According to DFT (PBE), the (0001) facet of hexagonal WRh3 in P63/mmc (slab thickness = 6.6 Å) has an average nearest-neighbour interatomic distance of 2.636 Å, a distance between the top and bottom atomic planes of the slab of 4.324 Å and a minimum nearest-neighbour distance of 2.614 Å. According to DFT (PBEsol), the (110) facet of tetragonal ordered Sn0.25Si0.25Ge0.5 in I-42d (8.2 Å layer with hydrogen surface passivation) has an ionization energy of 4.5 eV. According to DFT (PBEsol), cubic HfTa3C4 in P-43m has a crystallographic density D_x of 11.27 g/cm3, an average nearest-neighbour interatomic distance of 2.086 Å, a unit-cell edge length a of 4.840 Å, a mean nearest-neighbour (NN) distance of hafnium for a coordination number of 4 of 2.156 Å and a mean nearest-neighbour (NN) distance of tantalum for a coordination number of 4 of 2.076 Å. At the DFT (PBE) level, tetragonal NbTe4 in P4/mcc shows an elastic stiffness c44 of 12.73 GPa, a polycrystalline Poisson's ratio ν (Hill average) of 0.244, a polycrystalline longitudinal elastic wave velocity v_l of 3.017 km s⁻¹, a speed of sound (shear waves, polycrystal) of 1.756 km s⁻¹ and a Debye temperature from elastic constants of 185.9 K. At the DFT (PBE) level, a Mo_Ta center in orthorhombic TiTaAl6 in Cmmm (sublattice concentration 1/4) shows a substitutional energy of 0.0 eV. At the DFT (PBE) level, the (100) facet of tetragonal LiFeAs in P4/nmm (slab thickness = 3.8 Å) shows a magnetization M of 0.7 μ_B/atom. At the SevenNet-0 (machine-learned potential) level, a neutral F vacancy (6-fold site) in Cs2NaBiF6 in P4/mmm (30-atom cell, from the pure elements) shows a formation energy of 3.1 eV. According to PET-OMat-S (machine-learned potential), the (11-20) surface of In2NP in P3m1 (5.7 Å film) has a surface formation energy of 0.5 J/m2. According to r²SCAN+D3(BJ), hexagonal InS in P63/mmc has an orientationally averaged effective hole mass (harmonic average) of 0.352 m0. At the AM05 level, a sheet of SiP shows a CBM depth below vacuum of 3.9 eV. According to DFT (r2SCAN), a neutral V_Sn center (next to 3 Ag and 8 Pd) in trigonal AgPd6AuSn4 in P-3m1 (36-atom host supercell) has an electronic DOS in a window of about ±0.4 eV centered on the Fermi energy of 0.397 states/eV per atom. At the DFT (PBE) level, the (001) facet of monoclinic TiGeSi in C2/c (slab thickness = 10.9 Å) shows a work function Φ of 3.9 eV. At the DFT (PBEsol) level, a neutral Ru_Al center in tetragonal RuAl2 in I4/mmm (-0.5% biaxial strain in the (001) plane, 27-atom supercell) shows an average outward relaxation of the first-neighbor shell around the defect of -0.009 Å and a max. displacement of host atoms of 0.288 Å. At the DFT (LDA) level, rhombohedral LiH in R-3m (at a (111) biaxial strain of -2.4%) shows a calculated maximum gap around the Fermi energy of 2.549 eV and a calculated E_LUMO − E_HOMO of 2.549 eV. According to DFT (PBEsol), a sheet of BiOBr has an ionization energy of 7.2 eV. According to DFT (PBEsol), monoclinic YAlGaN3 in Cc has an orientationally averaged effective hole mass (harmonic average) of 1.258 m0 and an energy of mixing ΔE_mix (reference states: YAl2N3 and YGa2N3, both in space group Cmc21) of 1.397 meV atom⁻¹.